Relaxed structures from a DFT study of NH2 adsorbed on Al/Ni-terminated NiAl(110) precovered with 6.4 NH per nm²

They can include metastable forms and reference structures, such as a clean host or a free molecule. Learned potentials proposed many of the starting structures, and made any amorphous part.

A slab (Al32H8N7Ni32), relaxed in rev-vdW-DF2 with the first 32 atoms held:
79
Lattice="9.9787 0 0 -3.3262 9.408 0 0 0 22.5" pbc="T T F"
Ni 0 0 6
Al 2.495 0 6
Ni 4.989 0 6
Al 7.484 0 6
Al -0.832 2.352 6
Ni 1.663 2.352 6
Al 4.158 2.352 6
Ni 6.652 2.352 6
Ni -1.663 4.704 6
Al 0.832 4.704 6
Ni 3.326 4.704 6
Al 5.821 4.704 6
Al -2.495 7.056 6
Ni 0 7.056 6
Al 2.495 7.056 6
Ni 4.989 7.056 6
Al 0.832 1.176 8.037
Ni 3.326 1.176 8.037
Al 5.821 1.176 8.037
Ni 8.316 1.176 8.037
Ni 0 3.528 8.037
Al 2.495 3.528 8.037
Ni 4.989 3.528 8.037
Al 7.484 3.528 8.037
Al -0.832 5.88 8.037
Ni 1.663 5.88 8.037
Al 4.158 5.88 8.037
Ni 6.653 5.88 8.037
Ni -1.663 8.232 8.037
Al 0.832 8.232 8.037
Ni 3.326 8.232 8.037
Al 5.821 8.232 8.037
Al 2.49 0.041 10
Ni 6.598 2.336 10.034
Al -0.831 2.362 10.002
Al 4.135 2.395 10.045
Al 0.817 4.724 10.045
Al 5.794 4.708 10.01
Al 7.454 7.057 10.047
Al 4.148 9.377 9.959
Ni 5.02 0.042 10.089
Ni 9.944 0.008 10.117
Ni 1.657 2.372 10.134
Ni 3.299 4.746 10.149
Ni 8.303 4.703 10.104
Ni 4.99 7.032 10.137
Ni -0.039 7.091 10.133
Al 2.476 7.083 10.068
Ni 8.209 1.156 11.771
Ni 3.221 1.286 11.899
Ni -0.2 3.624 11.937
Ni 4.872 3.678 11.941
Ni 6.557 5.86 11.931
Ni -1.584 8.26 11.874
Ni 3.265 8.435 11.919
Ni 1.466 6.003 11.97
Al 7.424 3.489 12.087
Al 0.794 8.273 12.223
Al 0.703 1.195 12.326
Al -0.922 5.927 12.298
Al 5.743 1.27 12.432
Al 2.371 3.575 12.411
Al 4.084 6.011 12.436
Al 5.847 8.289 12.357
N 4.316 0.39 13.289
N 0.936 2.751 13.302
N 6.123 2.905 13.288
N 2.659 5.187 13.312
N 4.404 7.637 13.315
N -2.7 9.016 13.32
N 7.688 5.865 13.649
H 7.496 6.716 14.186
H 4.022 0.536 14.259
H 0.685 2.89 14.284
H 5.924 3.152 14.261
H 7.583 5.064 14.278
H 2.423 5.338 14.297
H 4.157 7.874 14.279
H -2.441 8.949 14.308

A slab (Al32H8N7Ni32), relaxed in rev-vdW-DF2 with the first 32 atoms held:
79
Lattice="9.9787 0 0 -3.3262 9.408 0 0 0 22.5" pbc="T T F"
Ni 0 0 6
Al 2.495 0 6
Ni 4.989 0 6
Al 7.484 0 6
Al -0.832 2.352 6
Ni 1.663 2.352 6
Al 4.158 2.352 6
Ni 6.652 2.352 6
Ni -1.663 4.704 6
Al 0.832 4.704 6
Ni 3.326 4.704 6
Al 5.821 4.704 6
Al -2.495 7.056 6
Ni 0 7.056 6
Al 2.495 7.056 6
Ni 4.989 7.056 6
Al 0.832 1.176 8.037
Ni 3.326 1.176 8.037
Al 5.821 1.176 8.037
Ni 8.316 1.176 8.037
Ni 0 3.528 8.037
Al 2.495 3.528 8.037
Ni 4.989 3.528 8.037
Al 7.484 3.528 8.037
Al -0.832 5.88 8.037
Ni 1.663 5.88 8.037
Al 4.158 5.88 8.037
Ni 6.653 5.88 8.037
Ni -1.663 8.232 8.037
Al 0.832 8.232 8.037
Ni 3.326 8.232 8.037
Al 5.821 8.232 8.037
Al 4.153 2.333 9.932
Al -0.83 2.367 9.993
Al 0.834 4.681 10.027
Al 2.507 7.042 10.002
Al -2.473 7.086 9.992
Al -0.829 9.396 10.027
Ni 0.01 0.047 10.087
Ni 6.666 2.354 10.099
Ni 3.352 4.694 10.081
Al 5.828 4.67 10.06
Ni 8.26 4.68 10.119
Ni 0.034 7.039 10.136
Ni 4.968 7.005 10.143
Ni 1.722 9.396 10.087
Al 4.175 9.402 10.066
Ni 1.652 2.359 10.274
Ni 3.444 1.18 11.821
Ni 8.462 1.208 11.899
Ni 4.81 3.224 11.925
Ni 0.014 3.458 11.897
Ni 1.641 5.893 11.887
Ni 6.748 6.067 11.913
Ni 3.452 8.055 11.943
Ni -1.544 8.163 11.985
Al -0.766 5.895 12.232
Al 0.846 8.201 12.23
Al 5.809 8.275 12.18
Al 4.3 5.706 12.298
Al 5.851 1.056 12.51
Al 0.95 1.16 12.515
Al 2.475 3.45 12.608
Al 7.397 3.656 12.588
N 5.794 4.648 13.028
N 7.298 1.927 13.297
N -1.009 4.404 13.321
N 2.791 5.181 13.307
N 2.239 8.789 13.331
N -2.815 8.904 13.313
N 1.712 2.264 13.995
H 5.689 4.663 14.054
H 7.649 1.707 14.235
H -0.697 4.294 14.29
H 2.566 5.483 14.259
H 2.434 8.545 14.305
H -2.67 8.666 14.298
H 2.421 1.788 14.567
H 1.007 2.662 14.628

A slab (Al32H8N7Ni32), relaxed in rev-vdW-DF2 with the first 32 atoms held:
79
Lattice="9.9787 0 0 -3.3262 9.408 0 0 0 22.5" pbc="T T F"
Ni 0 0 6
Al 2.495 0 6
Ni 4.989 0 6
Al 7.484 0 6
Al -0.832 2.352 6
Ni 1.663 2.352 6
Al 4.158 2.352 6
Ni 6.652 2.352 6
Ni -1.663 4.704 6
Al 0.832 4.704 6
Ni 3.326 4.704 6
Al 5.821 4.704 6
Al -2.495 7.056 6
Ni 0 7.056 6
Al 2.495 7.056 6
Ni 4.989 7.056 6
Al 0.832 1.176 8.037
Ni 3.326 1.176 8.037
Al 5.821 1.176 8.037
Ni 8.316 1.176 8.037
Ni 0 3.528 8.037
Al 2.495 3.528 8.037
Ni 4.989 3.528 8.037
Al 7.484 3.528 8.037
Al -0.832 5.88 8.037
Ni 1.663 5.88 8.037
Al 4.158 5.88 8.037
Ni 6.653 5.88 8.037
Ni -1.663 8.232 8.037
Al 0.832 8.232 8.037
Ni 3.326 8.232 8.037
Al 5.821 8.232 8.037
Al 5.818 4.694 9.941
Al 9.156 2.322 10.029
Al 4.172 2.366 10.019
Al 0.846 4.683 10.025
Al -2.489 7.046 10.025
Al 2.517 7.056 9.998
Al 4.191 9.391 10.039
Ni 5.008 0.054 10.085
Ni 6.688 2.33 10.08
Ni 1.654 2.356 10.105
Ni 3.336 4.683 10.086
Ni 8.321 4.655 10.059
Ni 0.023 7.015 10.119
Ni -3.289 9.404 10.116
Al -0.806 9.398 10.07
Ni 4.987 7.039 10.26
Ni 5.14 3.577 11.844
Ni 6.678 5.7 11.806
Ni 8.462 1.07 11.929
Ni 3.522 1.19 11.921
Ni 0.08 3.421 11.889
Ni 1.662 5.93 11.887
Ni 3.403 8.156 11.889
Ni -1.557 8.054 11.965
Al -0.767 5.843 12.217
Al 0.821 8.184 12.19
Al 2.616 3.567 12.308
Al 0.952 1.117 12.368
Al 5.893 1.121 12.404
Al 7.545 3.536 12.544
Al 5.84 8.085 12.489
Al 4.329 5.807 12.607
N 7.319 1.87 13.332
N 2.337 2.004 13.269
N -0.933 4.36 13.323
N 2.732 5.14 13.318
N -2.685 8.931 13.303
N 2.161 8.892 13.268
N 5.097 6.987 13.983
H 7.593 1.629 14.289
H 2.6 1.869 14.25
H -0.577 4.213 14.27
H 2.431 5.248 14.291
H 2.315 8.712 14.265
H -2.45 8.801 14.292
H 5.813 6.55 14.576
H 4.429 7.474 14.593

A slab (Al32H8N7Ni32), relaxed in rev-vdW-DF2 with the first 32 atoms held:
79
Lattice="9.9787 0 0 -3.3262 9.408 0 0 0 22.5" pbc="T T F"
Ni 0 0 6
Al 2.495 0 6
Ni 4.989 0 6
Al 7.484 0 6
Al -0.832 2.352 6
Ni 1.663 2.352 6
Al 4.158 2.352 6
Ni 6.652 2.352 6
Ni -1.663 4.704 6
Al 0.832 4.704 6
Ni 3.326 4.704 6
Al 5.821 4.704 6
Al -2.495 7.056 6
Ni 0 7.056 6
Al 2.495 7.056 6
Ni 4.989 7.056 6
Al 0.832 1.176 8.037
Ni 3.326 1.176 8.037
Al 5.821 1.176 8.037
Ni 8.316 1.176 8.037
Ni 0 3.528 8.037
Al 2.495 3.528 8.037
Ni 4.989 3.528 8.037
Al 7.484 3.528 8.037
Al -0.832 5.88 8.037
Ni 1.663 5.88 8.037
Al 4.158 5.88 8.037
Ni 6.653 5.88 8.037
Ni -1.663 8.232 8.037
Al 0.832 8.232 8.037
Ni 3.326 8.232 8.037
Al 5.821 8.232 8.037
Al 9.148 2.303 9.969
Al 4.143 2.366 10.002
Al 0.878 4.678 10.032
Al 5.845 4.681 10.037
Al -2.462 7.024 10.03
Al 2.544 7.074 9.991
Al -0.794 9.404 10.047
Ni 5.032 0.037 10.1
Ni 1.68 2.346 10.11
Ni 6.596 2.307 10.052
Ni -1.584 4.693 10.11
Ni 3.31 4.677 10.123
Ni 0.018 7.017 10.141
Ni -3.277 9.399 10.116
Al 4.194 9.376 10.056
Ni 5.052 7.003 10.152
Ni 8.505 1.109 11.921
Ni 3.501 1.174 11.905
Ni -0.067 3.365 11.873
Ni 5.062 3.416 11.913
Ni 1.779 6.006 11.896
Ni -1.472 8.095 11.925
Al 7.495 3.44 12.041
Ni 6.774 5.792 11.981
Ni 3.497 8.072 11.985
Al 4.296 5.837 12.245
Al 5.901 8.136 12.217
Al 0.89 8.243 12.191
Al 0.943 1.069 12.404
Al 5.938 1.092 12.426
Al -0.628 5.737 12.357
Al 2.443 3.646 12.655
N 0.859 4.666 13.127
N 2.338 1.906 13.31
N 7.359 2.026 13.258
N 4.044 4.356 13.34
N -2.724 8.834 13.298
N 2.265 8.865 13.312
N 7.943 5.74 13.678
H 2.67 1.646 14.244
H 7.673 1.938 14.228
H 0.771 4.71 14.151
H -2.203 6.601 14.205
H 4.42 4.189 14.276
H 7.844 4.948 14.323
H 2.423 8.644 14.299
H -2.551 8.74 14.303

A slab (Al32H8N7Ni32), relaxed in rev-vdW-DF2 with the first 32 atoms held:
79
Lattice="9.9787 0 0 -3.3262 9.408 0 0 0 22.5" pbc="T T F"
Ni 0 0 6
Al 2.495 0 6
Ni 4.989 0 6
Al 7.484 0 6
Al -0.832 2.352 6
Ni 1.663 2.352 6
Al 4.158 2.352 6
Ni 6.652 2.352 6
Ni -1.663 4.704 6
Al 0.832 4.704 6
Ni 3.326 4.704 6
Al 5.821 4.704 6
Al -2.495 7.056 6
Ni 0 7.056 6
Al 2.495 7.056 6
Ni 4.989 7.056 6
Al 0.832 1.176 8.037
Ni 3.326 1.176 8.037
Al 5.821 1.176 8.037
Ni 8.316 1.176 8.037
Ni 0 3.528 8.037
Al 2.495 3.528 8.037
Ni 4.989 3.528 8.037
Al 7.484 3.528 8.037
Al -0.832 5.88 8.037
Ni 1.663 5.88 8.037
Al 4.158 5.88 8.037
Ni 6.653 5.88 8.037
Ni -1.663 8.232 8.037
Al 0.832 8.232 8.037
Ni 3.326 8.232 8.037
Al 5.821 8.232 8.037
Al 2.498 0.038 10.014
Al -0.83 2.348 10.011
Ni 6.594 2.338 10.037
Al 4.141 2.366 9.992
Al 0.831 4.722 10.039
Al 5.81 4.711 9.997
Al 2.493 7.063 10.04
Al 4.159 9.387 9.993
Ni 5.04 0.008 10.1
Ni 1.681 2.369 10.141
Ni -1.644 4.688 10.101
Ni 3.281 4.744 10.125
Ni 5.012 7.016 10.131
Al 7.464 7.042 10.074
Ni -0.021 7.087 10.138
Ni 9.938 0.013 10.152
Ni 4.929 3.569 11.836
Ni 8.312 1.126 11.853
Ni 3.298 1.319 11.911
Ni -0.151 3.631 11.906
Ni -1.526 8.237 11.888
Ni 3.279 8.315 11.893
Ni 6.589 5.75 11.983
Ni 1.53 5.995 11.966
Al 7.407 3.482 12.096
Al 0.837 8.269 12.249
Al 0.782 1.173 12.337
Al -0.868 5.908 12.304
Al 5.902 8.24 12.343
Al 5.784 1.224 12.361
Al 2.411 3.556 12.435
Al 4.159 5.904 12.464
N 4.382 0.4 13.307
N 7.22 2.03 13.268
N 0.942 2.748 13.294
N 2.691 5.16 13.337
N 4.457 7.57 13.283
N -2.659 8.989 13.32
N 7.761 5.859 13.679
H 7.521 1.894 14.237
H 7.565 6.721 14.196
H 4.197 7.795 14.248
H 4.131 0.57 14.284
H 0.7 2.911 14.275
H 7.685 5.074 14.333
H 2.435 5.335 14.313
H -2.415 8.919 14.312

A slab (Al32H6N6Ni32), relaxed in rev-vdW-DF2 with the first 32 atoms held:
76
Lattice="9.9787 0 0 -3.3262 9.408 0 0 0 22.5" pbc="T T F"
Ni 0 0 6
Al 2.495 0 6
Ni 4.989 0 6
Al 7.484 0 6
Al -0.832 2.352 6
Ni 1.663 2.352 6
Al 4.158 2.352 6
Ni 6.652 2.352 6
Ni -1.663 4.704 6
Al 0.832 4.704 6
Ni 3.326 4.704 6
Al 5.821 4.704 6
Al -2.495 7.056 6
Ni 0 7.056 6
Al 2.495 7.056 6
Ni 4.989 7.056 6
Al 0.832 1.176 8.037
Ni 3.326 1.176 8.037
Al 5.821 1.176 8.037
Ni 8.316 1.176 8.037
Ni 0 3.528 8.037
Al 2.495 3.528 8.037
Ni 4.989 3.528 8.037
Al 7.484 3.528 8.037
Al -0.832 5.88 8.037
Ni 1.663 5.88 8.037
Al 4.158 5.88 8.037
Ni 6.653 5.88 8.037
Ni -1.663 8.232 8.037
Al 0.832 8.232 8.037
Ni 3.326 8.232 8.037
Al 5.821 8.232 8.037
Al 2.476 0.017 10.034
Al -0.825 2.363 10.009
Al 5.785 4.702 9.998
Al 7.462 7.073 10.008
Al 4.148 9.399 9.98
Ni 5.021 0.042 10.084
Ni 9.945 0.015 10.123
Ni 1.671 2.36 10.132
Al 4.143 2.389 10.051
Ni 6.613 2.36 10.065
Al 0.81 4.711 10.053
Ni 3.305 4.737 10.136
Ni 8.285 4.667 10.056
Ni -0.03 7.09 10.11
Al 2.475 7.079 10.067
Ni 4.977 7.051 10.101
Ni 8.218 1.202 11.794
Ni 6.596 5.875 11.841
Ni 3.231 1.271 11.9
Ni 4.898 3.687 11.947
Ni -1.63 8.152 11.938
Ni 3.267 8.421 11.923
Ni -0.215 3.602 11.965
Ni 1.463 5.999 11.963
Al 7.426 3.594 12.226
Al -0.941 5.888 12.161
Al 0.781 8.26 12.203
Al 0.729 1.169 12.342
Al 5.828 8.291 12.345
Al 5.756 1.272 12.438
Al 2.376 3.561 12.397
Al 4.091 5.987 12.417
N 4.331 0.363 13.277
N 0.948 2.737 13.299
N 6.097 2.888 13.327
N 2.656 5.177 13.289
N 4.414 7.598 13.305
N -2.735 9.003 13.329
H 4.042 0.493 14.251
H 0.711 2.869 14.286
H 5.884 3.138 14.296
H 2.422 5.332 14.274
H 4.181 7.818 14.277
H -2.52 8.83 14.314
